Pt3 S6 Se2 Ta1 in P2/m, No. 10, -2% equibiaxial strain in (100) by PBE+D3(BJ) (remark: doubtful: the average over energy may be far from the value at the Fermi level itself, and can even change the other way) → density of states within about 0.4 eV of the Fermi level 0.316 states/eV per atom
C2 Si1 Ti1 in P3m1, No. 156, P3m1 atomic arrangement with 12% mixed pairs by revPBE (remark: doubtful: it includes the strain energy of another functional's geometry) → energy relative to the P63mc order -55.45 meV/atom
ordered AlSb0.5As0.5 in P-4m2, No. 115 by PBE+D3(BJ) → calculated smallest direct gap 0.735 eV
ordered Ti0.5Hf0.5O2 in F-43m, No. 216 by r2SCAN+rVV10 → volume 27 Å³/atom
In7GaTeSe7 in P3m1 by rev-vdW-DF2 → formation energy -0.4 eV/atom
I2 Li1 Tl1 in P4/mmm, No. 123 by DFT-LDA → formation energy -1.1 eV/atom
Ge3 O9 Sb2, atomically thin sheet, uniaxial strain of +0.5% in the sheet plane, transverse to the shortest primitive vector by r2SCAN meta-GGA → electron affinity 2.0 eV
Co1 Pd1 Pt2 Si4 in Pm, No. 6, +1% equibiaxial strain in (100) by PET-OMat-S (machine-learned potential) → volume 14 Å³/atom